DFT-PBE predicts that the (110) surface of IrCo3 (Cmc21) (13.1 Å film) has a magnetic moment per atom of 1.47 Bohr magnetons per atom.
DFT-PBE predicts that the (10-10) facet of NiAs-type MgTe (P63/mmc) (14.5 Å thick) (remark: doubtful: it includes the strain energy of another functional's geometry) has a surface energy per unit area of 0.40 J/m².